## In5N2P2Sb (R3m), at 2 GPa
r2SCAN meta-GGA results
volume: 22.4 Å³/atom

## Ru6CoCu (Pm-3), on the lattice of Ru6CoAg
r2SCAN meta-GGA results
remark: doubtful
net magnetic moment: 0.57 μB/atom

## Ti3SnSe3Te5 (P3m1)
DFT-LDA results
density of states within about 0.4 eV of the Fermi level: 0.697 states/eV per atom

## GdPd2Si2 (I4/mmm), -1.5% uniaxial strain along [001]
DFT (PBEsol) results
volume: 16.8 Å³/atom